MgMnIn4Se8 (R3m) by SCAN+rVV10 => N(E) within ~0.4 eV of EF 0.102 states/eV per atom, spin polarization near the Fermi level 88.04 %, max. atomic spin moment ms 4.342 μB
HfTi2Te4Se2 (C2/c) by r²SCAN+D3(BJ) => volume per atom 26.7 A^3/atom
SrMgHfPt2 (I-4m2) by DFT (PBEsol) (remark: without LO-TO splitting) => maximum zone-center phonon frequency (no LO-TO splitting) 297 1/cm
LaRhGe (P63/mmc) by MACE-MPA-0 (machine-learned potential) => ΔHf -0.89 eV/atom